Computed values

## triclinic Ni4Ge (P-1)
GGA-PBEsol results
ρ: 9.376 g/cc
average nearest-neighbor distance ⟨d_NN⟩: 2.408 angstrom
a-axis length: 4.287 angstrom
unit cell dimension b: 4.958 angstrom
cell parameter along the c axis: 5.692 angstrom
mean bond length between the Ni site and its 12 nearest neighbours: 2.488 angstrom

## CuAg2In2 (P-3m1)
MACE-MPA-0 (machine-learned potential) results
G_H: 12.26 GPa
Hill-averaged Young's modulus: 34.51 GPa
elastic constant C11: 83.73 GPa
elastic constant C12: 57.09 GPa
elastic constant C13: 42.17 GPa
elastic constant C33: 112.2 GPa

## tetragonal LaRu2GeSi (I4mm), under biaxial strain of +2.25% in the (001) plane
SCAN results
theoretical electronic band gap: 0.00 eV

## InGa4P2As3 (Imm2)
r²SCAN results
volume per atom: 22.7 Å3/atom